Calculated properties

Calculations on MoO2Br2 adsorbed on amorphous SiO2 with 4.1 OH per nm² (1.45 nm² cell, gas at 10 Pa) with transition-state theory on ωB97M-V//r²SCAN+rVV10 (remark: not checked against measurements; one patch of a glass that a learned potential made; the slab has a lower form) yield a log10 of the equilibrium site occupancy (fraction of sites) by the intact molecule at 250 °C, neglecting reactions of -6.4.